Simulation summary

compound; space group; case; theory; result
PtS; P42/mmc; (101) surface, ending in S over 2 Pt; r2SCAN; "filled surface states above valence top 0.13 eV; tensile surface stress averaged over directions 0.2 N/m"
MgScRhO4(101); #74; half a layer of Sc termination above Mg; r2SCAN; "filled surface states above valence top 0.36 eV; empty surface states below conduction bottom 0.13 eV; tensile surface stress averaged over directions -1.2 N/m"